Calculated properties

HfTaV₂O₆ in R3 was studied in DFT-r2SCAN (remark: not the ground state), where its density of states within about 0.2 eV of the Fermi level equals 0.137 states/eV per atom, its spin polarisation near the Fermi level equals -100 % and its largest spin moment on one atom equals 2.456 μB.